DFT results

formula & symmetry & case & functional & remark & result \\
\hline
Nb-Co compound Nb$_2$Co$_7$ & - & (001) film, thickness ~12 Å, Ni replacing the outermost Co atoms & GGA-PBEsol & - & ⟨d$_{NN}$⟩ 2.385 Å; vertical height h between the lowest and highest atoms 9.865 Å; substituent–host nearest-neighbor distance in the film 2.389 Å \\
tetragonal La$_2$AsSe & #123 & (110) surface plane, film 12.1 angstroms in thickness & HISS & doubtful & N(E) within ~0.2 eV of E$_F$ 0.248 states/eV per atom \\
titanium trialuminide & - & (111) film, thickness ~11 Å, Ir replacing the outermost Al atoms & HSE06 & - & theoretical E$_g$ 0.00 eV \\
Ac4Se2TeSH4 & C2/m & - & GGA-PBEsol & - & conduction-band effective mass 0.32 m₀ \\
trigonal In$_4$GaAlN$_6$ (indium gallium aluminum nitride) & #143 & point defect V$_{\mathrm{N}}^{0}$ (next to 1 Al and 3 In), vs. pure elements, 36 atoms/cell & GGA-PBEsol & - & formation energy E$_f$ 1.92 eV \\
orthorhombic Ta-Ti-Pt compound Ta$_2$Ti$_3$Pt$_3$ & #65 & - & HSE06 & - & theoretical E$_g$ 0.00 eV \\
SrFe2P4 & I4/mmm & - & PBEsol+DMFT & - & largest long-lived d-shell local moment in the paramagnetic state 0.209 μ_B; largest equal-time local magnetic moment of any d shell 1.655 μ_B \\
tetragonal Sr$_2$CoAuN (strontium cobalt gold nitride) & #123 & point defect Ag$_{\mathrm{Au}}$, 1 out of 6 & r²SCAN & - & N(E) within ~0.4 eV of E$_F$ 0.426 states/eV per atom \\
rhombohedral Cd$_6$S$_5$O & #146 & - & MACE-MPA-0 (machine-learned potential) & - & polycrystalline transverse sound velocity 1.783 km/s; θ$_D$ from the mean sound velocity 206.5 K \\
rhombohedral Nb-Cr compound Nb$_6$Cr$_7$ & #166 & (10-11) surface plane, film 8.3 angstroms in thickness & HSE06 & - & N(E) within ~0.2 eV of E$_F$ 0.720 states/eV per atom \\
hexagonal Sc$_5$Ge$_3$ (scandium germanide) & #193 & point defect Sb$_{\mathrm{Sc}}$ (8-fold site), 1 out of 20 & GGA-PBEsol & - & N(E) within ~0.4 eV of E$_F$ 0.681 states/eV per atom \\
cubic Cr$_4$GeSe$_8$ & #216 & - & r²SCAN & - & unit-cell edge length a 10.49 Å \\
tetragonal Mn-Fe-Al compound MnFeAl$_2$ & #119 & (100) surface plane, film 3.6 angstroms in thickness & LDA & - & magnetic moment 0.82 μB/atom \\
trigonal Co-Cu-Al compound CoCu$_2$Al$_3$ & #156 & (11-20) surface plane, film 8.2 angstroms in thickness & GGA-PBEsol & - & N(E) within ~0.2 eV of E$_F$ 0.589 states/eV per atom; near-E$_F$ spin polarization -19.86 %; largest atomic spin magnetic moment 0.957 μ_B \\
tetragonal NiAsO$_4$ & #109 & (110) surface plane, film 13.2 angstroms in thickness & r²SCAN & - & IP 7.53 eV \\
TaNbPt4 & Cmmm & - & AM05 & - & N(E) within ~0.4 eV of E$_F$ 0.446 states/eV per atom \\
Sr5Ga2 & C2/c & (100) surface, 9.0 Å film & HSE06 & - & N(E) within ~0.2 eV of E$_F$ 0.850 states/eV per atom \\
orthorhombic Sr-Pt-Au-Al compound SrPtAuAl$_5$ & #44 & (100) surface plane, film 6.2 angstroms in thickness & r²SCAN & - & ⟨d$_{NN}$⟩ 2.597 Å; vertical distance between the film's topmost and bottommost nuclei 4.250 Å; minimum nearest-neighbour distance 2.416 Å \\
monoclinic KFeSSe & #3 & point defect V$_{\mathrm{S}}^{0}$, calculated in a cell of 32 atoms & HSE06 & - & theoretical largest eigenvalue gap in the neighborhood of the Fermi level 2.171 eV; theoretical electronic gap between occupied and empty levels 2.171 eV; net spin magnetisation per cell 0.000 μ_B; largest atomic spin magnetic moment 3.719 μ_B \\
MAX-phase Ti$_2$GaN & - & point defect Au$_{\mathrm{Ga}}$, 1 out of 8 & MS1 & doubtful: it includes the strain energy of another functional's geometry & energy of substitution 0.19 eV \\
orthorhombic Ni-Sn compound NiSn$_2$ & #62 & (010) surface plane, film 6.0 angstroms in thickness & TM & - & theoretical E$_g$ 0.00 eV \\
tetragonal Hf$_5$TiZr$_2$O$_2$ (hafnium titanium zirconium oxide) & #139 & - & r²SCAN & - & mean atomic volume 17.7 Å3/atom \\
trigonal Y-Rh-Ga compound Y$_2$RhGa$_6$ & #147 & - & r2SCAN+SOC & - & N(E) within ~0.4 eV of E$_F$ 0.512 states/eV per atom \\
tetragonal Ti-Fe-Ga compound Ti$_5$Fe$_4$Ga & #123 & point defect V$_{\mathrm{Ga}}^{0}$, calculated in a cell of 40 atoms & HSEsol & - & N(E) within ~0.4 eV of E$_F$ 0.258 states/eV per atom \\
AgTeI & C2/m & (010) surface, 8.4 Å film & HISS+SOC & - & WF 5.55 eV \\
cubic Ti-Nb-Mo compound TiNbMo$_2$ & #225 & point defect Mo$_{\mathrm{Nb}}^{0}$, vs. pure elements, 32 atoms/cell & PET-MAD-S 1.6 (machine-learned potential) & - & formation energy E$_f$ -0.28 eV \\
trigonal Ba$_3$LaTa$_2$O$_9$ (barium lanthanum tantalum oxide) & #164 & - & r2SCAN+rVV10 & - & N(E) within ~0.4 eV of E$_F$ 0.213 states/eV per atom \\
rhombohedral Mn-Fe compound Mn$_3$Fe$_4$ & #160 & (11-20) surface plane, film 4.9 angstroms in thickness & r²SCAN & not the ground state & magnetic moment 3.42 μB/atom \\
Cd4MnS5 & I-4 & - & LMBJ & - & largest atomic spin magnetic moment 4.274 μ_B \\
cubic Mo$_4$Cr$_3$WMn$_4$Al$_4$ & #215 & - & SevenNet-0 (machine-learned potential) & - & polycrystalline transverse sound velocity 2.594 km/s; θ$_D$ from the mean sound velocity 364.3 K \\
KSnFI2 & P21/m & Br substituting for I (5-fold site), 1 in 12 & r2SCAN+D3(BJ) & - & unit-cell edge length a 8.227 Å; lattice constant b 4.471 Å; unit-cell parameter c 9.133 Å; average nearest-neighbor distance at the 2-coordinate dopant site 2.995 Å; ΔV$_{atom}$/V$_{atom}$ -1.120 % \\
triclinic Mo$_4$STe$_7$ & #1 & - & r2SCAN+rVV10+SOC & - & theoretical largest eigenvalue gap in the neighborhood of the Fermi level 0.617 eV; theoretical electronic gap between occupied and empty levels 0.617 eV \\